Computed values

| formula | space group | system | theory | result |
|---|---|---|---|---|
| MnCr7N16 | P-6m2 | - | DFT (r2SCAN) | crystal density 5.68 g/cm3 |
| W3TeS5 | Cmc21 | - | an optimally tuned hybrid (PBE-based, with a spin-orbit correction) | offset of the lowest direct gap above the band gap, calculated with the optimally tuned hybrid 0.33 eV |
| CdPdF6 | R-3 | - | r²SCAN+rVV10 | E_form -1.90 eV per atom |
| Ti24Ta2O53 | C2 | - | r²SCAN+U | E_form -3.26 eV per atom |
| SnMo6Se8 Chevrel phase | - | - | DFT (r2SCAN) | crystal density 6.89 g/cm3; energy relative to competing phases 28 meV/atom; cohesive energy Ec 4.39 eV per atom; N(EF) 0.45 per eV per atom |
| KTa2W4N8 | Pmm2 | - | DFT (r2SCAN) | B0 171 GPa |
| SrAl4SnO2(BO3)4 | P-1 | - | DFT (r2SCAN) | E_form -2.80 eV per atom |
| Fe2Ge | P-3m1 | - | DFT (r2SCAN) | E_form -0.04 eV per atom |
| Na6(BO4)(BO3) | P-1 | (10-2) facet | DFT (r2SCAN) | γ_surf 0.48 J/m² |
| RuIr3Te8 | P-3m1 | (0001) surface | the study of adsorption in HSE06 (starting from r²SCAN's structures) | HSE06 adsorption energy of C 3.76 eV; HSE06 adsorption energy of C relative to that of CH3 2.98 eV |
| Fe2Co2BAs2 | I4/m | - | DFT (r2SCAN) | crystal density 7.80 g/cm3; cohesive energy Ec 4.44 eV per atom; N(EF) 0.616 per eV per atom |
| NaZn3GaSe5 | P2_12_12_1 | - | r²SCAN+rVV10, with faces that a learned potential relaxed and DFT didn't | 5 nm particle formation energy from slabs optimized with a machine learning potential rather than DFT -0.771 eV per atom |